rhombohedral BaCa₂Zn₂Ga₂(112̄0) surface in R3̄m, thickness t = 11.4 Å / DFT-PBEsol / surface energy γ: 0.8 J/m²